DD-PBE0 on r2SCAN geometries run on an extra Na atom in amorphous Zr2Al2O7, charge +1, Fermi level at mid-gap, mean over cells' lowest sites (remark: not checked against measurements; a learned potential made the glass) finished: dissolution energy with respect to a free Na atom = -2.51 eV
vdW-DF2 run on NbCl5 adsorbed on bare Rh(111), coverage 1.01 per nm², intact (remark: the same calculation in r2SCAN+rVV10 missed its lab check; at best metastable, as a reacted form is lower in r2SCAN+rVV10) finished: adsorption energy (negative if bound) = -1.99 eV
r2SCAN meta-GGA run on zinc blende AlP [No. 216], point defect O_P finished: number of unpaired electrons in the +1 charge state = 0.0, number of unpaired electrons in the 0 charge state = 1, number of unpaired electrons in the -1 charge state = 0.0
r2SCAN ΔSCF on r2SCAN+rVV10 geometries run on amorphous Al2O3 with 7.2 F per nm², Cl atom (bonded to Si, and to Al of the surface) of intact adsorbed SiMe3Cl, coverage 0.90 per nm² (remark: its lab check passed, but had no case like this; one small patch, and a learned potential made the glass; the surface is metastable, as it has a lower form) finished: Cl 2p3/2 core-level binding energy (CLBE, from the surface's pre-adsorption vacuum level, aligned to one measured peak) = 206.50 eV
r2SCAN meta-GGA run on a Si dangling bond (backed by three Si) near the interface of HfO2/SiO2 on Si(001), 0.6 Å into the Si from interface 4, the lower (001) face of Si against SiO2, total charge 0, reaction: Si• + H2O → Si-OH + H (remark: one path at one site in one model; the released atom ends up bonded, not free; only H's modes are counted; not checked against measurements) finished: ΔE_ZPE‡ (forward, H) = -0.224 eV, ZPE(TS) − ZPE(initial state), D isotope = -0.158 eV, ZPE(transition state) − ZPE(final state) for hydrogen = -0.070 eV, ΔZPE‡_rev (D) = -0.049 eV, reaction-energy shift from zero-point motion for ¹H = -0.154 eV, difference in zero-point energy between products and reactants, with deuterium = -0.109 eV
PBEsol + transition-state theory with r2SCAN vibrations run on Ru2Si [No. 62], point defect V_Ru (remark: the same calculation in r2SCAN missed its lab check on diffusion in compounds) finished: log10 of the defect diffusion coefficient along the c axis in cm²/s at 300 °C = -19.3
detailed balance with unit sticking on rev-vdW-DF2 run on Ti(N(CH3)2)4 adsorbed on Si/Ti-terminated C54-TiSi2(131) (axes a < b < c) (remark: this method missed its lab check on binding energies; some starts fell apart, so it may be short-lived) finished: log10 of the desorption rate constant in s⁻¹ at 200 °C = -4.7, log10 of the desorption rate constant in s⁻¹ at 300 °C = 0.3, log10 of the desorption rate constant in s⁻¹ at 400 °C = 3.8
GGA-PBEsol run on α-cristobalite SiO2(101) with a single-silanol density of 4.9 nm⁻², band of the symmetric Si-H stretch of SiH2 bonded to I and O (one mode per cell) at the reacting site before the step O-SiH2I* + H2O → O-SiH2(OH)* + HI (earlier: SiH2I2 binds at O-H and loses I as HI), 1.6 nm² supercell (remark: such values missed their lab check in r2SCAN+rVV10) finished: harmonic vibrational frequency = 2186 cm⁻¹